DFT results

When CaNb$_4$VO$_{12}$ (P1) is calculated with r2SCAN+U (remark: without scattering by spins), the lattice thermal conductivity along a at 300 K by the Boltzmann equation in r2SCAN+U is 4.06 W/(m K), the lattice thermal conductivity along b at 300 K by the Boltzmann equation in r2SCAN+U is 3.70 W/(m K), the lattice thermal conductivity along c at 300 K by the Boltzmann equation in r2SCAN+U is 2.78 W/(m K), the lattice thermal conductivity in its best direction at 300 K by the Boltzmann equation in r2SCAN+U is 4.17 W/(m K) and the mean lattice thermal conductivity with one isotope of each element at 300 K by the Boltzmann equation in r2SCAN+U is 3.51 W/(m K).
When γ-copper pyrovanadate is calculated with r2SCAN+U (remark: without scattering by spins), the lattice thermal conductivity along a at 300 K by the Boltzmann equation in r2SCAN+U is 3.25 W/(m K), the lattice thermal conductivity along b at 300 K by the Boltzmann equation in r2SCAN+U is 2.23 W/(m K), the lattice thermal conductivity along c at 300 K by the Boltzmann equation in r2SCAN+U is 2.59 W/(m K), the lattice thermal conductivity in its best direction at 300 K by the Boltzmann equation in r2SCAN+U is 3.74 W/(m K) and the mean lattice thermal conductivity with one isotope of each element at 300 K by the Boltzmann equation in r2SCAN+U is 2.78 W/(m K).
We ran r2SCAN+U on columbite cobalt niobate (remark: without scattering by spins) and found that its lattice thermal conductivity along a at 300 K by the Boltzmann equation in r2SCAN+U is 4.82 W/(m K), its lattice thermal conductivity along b at 300 K by the Boltzmann equation in r2SCAN+U is 4.87 W/(m K), its lattice thermal conductivity along c at 300 K by the Boltzmann equation in r2SCAN+U is 6.89 W/(m K), its lattice thermal conductivity in its best direction at 300 K by the Boltzmann equation in r2SCAN+U is 6.89 W/(m K) and its mean lattice thermal conductivity with one isotope of each element at 300 K by the Boltzmann equation in r2SCAN+U is 5.54 W/(m K).
We ran r2SCAN+U on manganese titanate (R3c) (remark: without scattering by spins) and found that its lattice thermal conductivity along a at 300 K by the Boltzmann equation in r2SCAN+U is 7.55 W/(m K), its lattice thermal conductivity along b at 300 K by the Boltzmann equation in r2SCAN+U is 7.55 W/(m K), its lattice thermal conductivity along c at 300 K by the Boltzmann equation in r2SCAN+U is 7.40 W/(m K), its lattice thermal conductivity in its best direction at 300 K by the Boltzmann equation in r2SCAN+U is 7.55 W/(m K) and its mean lattice thermal conductivity with one isotope of each element at 300 K by the Boltzmann equation in r2SCAN+U is 7.51 W/(m K).
We ran r2SCAN+U on Pr$_2$NiTiO$_6$ (P2$_1$/c) (remark: without scattering by spins) and found that its lattice thermal conductivity along a at 300 K by the Boltzmann equation in r2SCAN+U is 5.42 W/(m K), its lattice thermal conductivity along b at 300 K by the Boltzmann equation in r2SCAN+U is 4.04 W/(m K), its lattice thermal conductivity along c at 300 K by the Boltzmann equation in r2SCAN+U is 5.64 W/(m K), its lattice thermal conductivity in its best direction at 300 K by the Boltzmann equation in r2SCAN+U is 5.72 W/(m K) and its mean lattice thermal conductivity with one isotope of each element at 300 K by the Boltzmann equation in r2SCAN+U is 5.07 W/(m K).
We ran r2SCAN+U on MgCo$_2$Mn$_2$O$_8$ (Imm2) (remark: without scattering by spins) and found that its lattice thermal conductivity along a at 300 K by the Boltzmann equation in r2SCAN+U is 42.18 W/(m K), its lattice thermal conductivity along b at 300 K by the Boltzmann equation in r2SCAN+U is 48.38 W/(m K), its lattice thermal conductivity along c at 300 K by the Boltzmann equation in r2SCAN+U is 41.68 W/(m K), its lattice thermal conductivity in its best direction at 300 K by the Boltzmann equation in r2SCAN+U is 48.38 W/(m K) and its mean lattice thermal conductivity with one isotope of each element at 300 K by the Boltzmann equation in r2SCAN+U is 44.33 W/(m K).
We ran r2SCAN+U on Li4NiSi2O7 (Cc) (remark: without scattering by spins) and found that its lattice thermal conductivity along a at 300 K by the Boltzmann equation in r2SCAN+U is 4.33 W/(m K), its lattice thermal conductivity along b at 300 K by the Boltzmann equation in r2SCAN+U is 3.34 W/(m K), its lattice thermal conductivity along c at 300 K by the Boltzmann equation in r2SCAN+U is 4.18 W/(m K), its lattice thermal conductivity in its best direction at 300 K by the Boltzmann equation in r2SCAN+U is 4.67 W/(m K) and its mean lattice thermal conductivity with one isotope of each element at 300 K by the Boltzmann equation in r2SCAN+U is 4.01 W/(m K).
When huebnerite manganese tungstate is calculated with r2SCAN+U (remark: without scattering by spins), the lattice thermal conductivity along a at 300 K by the Boltzmann equation in r2SCAN+U is 5.05 W/(m K), the lattice thermal conductivity along b at 300 K by the Boltzmann equation in r2SCAN+U is 3.60 W/(m K), the lattice thermal conductivity along c at 300 K by the Boltzmann equation in r2SCAN+U is 7.65 W/(m K), the lattice thermal conductivity in its best direction at 300 K by the Boltzmann equation in r2SCAN+U is 7.68 W/(m K) and the mean lattice thermal conductivity with one isotope of each element at 300 K by the Boltzmann equation in r2SCAN+U is 5.45 W/(m K).
When TlCu$_5$V$_3$O$_{13}$ (P$\bar{1}$) is calculated with r2SCAN+U (remark: without scattering by spins), the lattice thermal conductivity along a at 300 K by the Boltzmann equation in r2SCAN+U is 1.18 W/(m K), the lattice thermal conductivity along b at 300 K by the Boltzmann equation in r2SCAN+U is 1.54 W/(m K), the lattice thermal conductivity along c at 300 K by the Boltzmann equation in r2SCAN+U is 0.79 W/(m K), the lattice thermal conductivity in its best direction at 300 K by the Boltzmann equation in r2SCAN+U is 1.54 W/(m K) and the mean lattice thermal conductivity with one isotope of each element at 300 K by the Boltzmann equation in r2SCAN+U is 1.16 W/(m K).
We ran r2SCAN+U on Zn$_3$Cr$_3$O$_8$ (R$\bar{3}$m) (remark: without scattering by electrons or spins) and found that its lattice thermal conductivity along a at 300 K by the Boltzmann equation in r2SCAN+U is 17.84 W/(m K), its lattice thermal conductivity along b at 300 K by the Boltzmann equation in r2SCAN+U is 17.84 W/(m K), its lattice thermal conductivity along c at 300 K by the Boltzmann equation in r2SCAN+U is 13.31 W/(m K), its lattice thermal conductivity in its best direction at 300 K by the Boltzmann equation in r2SCAN+U is 17.84 W/(m K) and its mean lattice thermal conductivity with one isotope of each element at 300 K by the Boltzmann equation in r2SCAN+U is 16.59 W/(m K).
When chromium niobate (C2/m) is calculated with r2SCAN+U (remark: without scattering by spins), the lattice thermal conductivity along a at 300 K by the Boltzmann equation in r2SCAN+U is 17.95 W/(m K), the lattice thermal conductivity along b at 300 K by the Boltzmann equation in r2SCAN+U is 28.58 W/(m K), the lattice thermal conductivity along c at 300 K by the Boltzmann equation in r2SCAN+U is 18.62 W/(m K), the lattice thermal conductivity in its best direction at 300 K by the Boltzmann equation in r2SCAN+U is 28.58 W/(m K) and the mean lattice thermal conductivity with one isotope of each element at 300 K by the Boltzmann equation in r2SCAN+U is 21.62 W/(m K).
When Bi4MnFe3O12 (P1) is calculated with r2SCAN+U (remark: without scattering by spins), the lattice thermal conductivity along a at 300 K by the Boltzmann equation in r2SCAN+U is 2.86 W/(m K), the lattice thermal conductivity along b at 300 K by the Boltzmann equation in r2SCAN+U is 2.71 W/(m K), the lattice thermal conductivity along c at 300 K by the Boltzmann equation in r2SCAN+U is 2.90 W/(m K), the lattice thermal conductivity in its best direction at 300 K by the Boltzmann equation in r2SCAN+U is 3.00 W/(m K) and the mean lattice thermal conductivity with one isotope of each element at 300 K by the Boltzmann equation in r2SCAN+U is 2.70 W/(m K).
We ran r2SCAN+U on rock salt manganese(II) oxide (remark: without scattering by spins) and found that its lattice thermal conductivity along a at 300 K by the Boltzmann equation in r2SCAN+U is 14.41 W/(m K), its lattice thermal conductivity along b at 300 K by the Boltzmann equation in r2SCAN+U is 14.41 W/(m K), its lattice thermal conductivity along c at 300 K by the Boltzmann equation in r2SCAN+U is 14.41 W/(m K), its lattice thermal conductivity in its best direction at 300 K by the Boltzmann equation in r2SCAN+U is 14.41 W/(m K) and its mean lattice thermal conductivity with one isotope of each element at 300 K by the Boltzmann equation in r2SCAN+U is 14.41 W/(m K). Experiment gives it a thermal conductivity of 0.1 W/(cm K) (single crystal, 310 K, Verneuil-grown, unannealed) and a thermal conductivity of 11 W/(m K) (298 K).
We ran r2SCAN+U on double perovskite barium nickel tungstate (remark: without scattering by spins) and found that its lattice thermal conductivity along a at 300 K by the Boltzmann equation in r2SCAN+U is 6.22 W/(m K), its lattice thermal conductivity along b at 300 K by the Boltzmann equation in r2SCAN+U is 6.22 W/(m K), its lattice thermal conductivity along c at 300 K by the Boltzmann equation in r2SCAN+U is 6.22 W/(m K), its lattice thermal conductivity in its best direction at 300 K by the Boltzmann equation in r2SCAN+U is 6.22 W/(m K) and its mean lattice thermal conductivity with one isotope of each element at 300 K by the Boltzmann equation in r2SCAN+U is 6.27 W/(m K).
When chromium antimonate (Cmmm) is calculated with r2SCAN+U (remark: without scattering by spins), the lattice thermal conductivity along a at 300 K by the Boltzmann equation in r2SCAN+U is 45.79 W/(m K), the lattice thermal conductivity along b at 300 K by the Boltzmann equation in r2SCAN+U is 34.77 W/(m K), the lattice thermal conductivity along c at 300 K by the Boltzmann equation in r2SCAN+U is 75.64 W/(m K), the lattice thermal conductivity in its best direction at 300 K by the Boltzmann equation in r2SCAN+U is 75.64 W/(m K) and the mean lattice thermal conductivity with one isotope of each element at 300 K by the Boltzmann equation in r2SCAN+U is 52.83 W/(m K).
When Ra4Ag2O7 (P21/c) is calculated with r2SCAN+U, the lattice thermal conductivity along a at 300 K by the Boltzmann equation in r2SCAN+U is 2.01 W/(m K), the lattice thermal conductivity along b at 300 K by the Boltzmann equation in r2SCAN+U is 1.81 W/(m K), the lattice thermal conductivity along c at 300 K by the Boltzmann equation in r2SCAN+U is 1.81 W/(m K), the lattice thermal conductivity in its best direction at 300 K by the Boltzmann equation in r2SCAN+U is 2.04 W/(m K), the free path beyond which half of the heat is carried at 300 K by the Boltzmann equation in r2SCAN+U is 37.5 nm and the mean lattice thermal conductivity with one isotope of each element at 300 K by the Boltzmann equation in r2SCAN+U is 1.89 W/(m K).
When GdMoO$_4$Cl (C2/m) is calculated with r2SCAN+U (remark: without scattering by spins), the lattice thermal conductivity along a at 300 K by the Boltzmann equation in r2SCAN+U is 1.87 W/(m K), the lattice thermal conductivity along b at 300 K by the Boltzmann equation in r2SCAN+U is 1.72 W/(m K), the lattice thermal conductivity along c at 300 K by the Boltzmann equation in r2SCAN+U is 2.07 W/(m K), the lattice thermal conductivity in its best direction at 300 K by the Boltzmann equation in r2SCAN+U is 2.25 W/(m K) and the mean lattice thermal conductivity with one isotope of each element at 300 K by the Boltzmann equation in r2SCAN+U is 1.93 W/(m K).
When marokite (CaMn$_2$O$_4$) is calculated with r2SCAN+U (remark: without scattering by spins), the lattice thermal conductivity along a at 300 K by the Boltzmann equation in r2SCAN+U is 5.15 W/(m K), the lattice thermal conductivity along b at 300 K by the Boltzmann equation in r2SCAN+U is 5.30 W/(m K), the lattice thermal conductivity along c at 300 K by the Boltzmann equation in r2SCAN+U is 7.48 W/(m K), the lattice thermal conductivity in its best direction at 300 K by the Boltzmann equation in r2SCAN+U is 7.48 W/(m K) and the mean lattice thermal conductivity with one isotope of each element at 300 K by the Boltzmann equation in r2SCAN+U is 6.01 W/(m K).
We ran r2SCAN+U on copper aluminate (I4$_1$/amd) (remark: without scattering by spins) and found that its lattice thermal conductivity along a at 300 K by the Boltzmann equation in r2SCAN+U is 5.99 W/(m K), its lattice thermal conductivity along b at 300 K by the Boltzmann equation in r2SCAN+U is 5.99 W/(m K), its lattice thermal conductivity along c at 300 K by the Boltzmann equation in r2SCAN+U is 6.78 W/(m K), its lattice thermal conductivity in its best direction at 300 K by the Boltzmann equation in r2SCAN+U is 6.78 W/(m K) and its mean lattice thermal conductivity with one isotope of each element at 300 K by the Boltzmann equation in r2SCAN+U is 6.27 W/(m K).
We ran r2SCAN+U+rVV10 on TlMn$_2$Cl$_6$ (P$\bar{3}$1m) (remark: without scattering by electrons or spins; metallic, and in good metals electrons carry most of the heat; the lattice part leaves out scattering by electrons, so may be too high) and found that its lattice thermal conductivity along a at 300 K by the Boltzmann equation in r2SCAN+U is 0.99 W/(m K), its lattice thermal conductivity along b at 300 K by the Boltzmann equation in r2SCAN+U is 0.99 W/(m K), its lattice thermal conductivity along c at 300 K by the Boltzmann equation in r2SCAN+U is 0.71 W/(m K), its mean lattice thermal conductivity with one isotope of each element at 300 K by the Boltzmann equation in r2SCAN+U is 0.90 W/(m K) and its lattice thermal conductivity in its best direction at 300 K by the Boltzmann equation in r2SCAN+U is 0.99 W/(m K).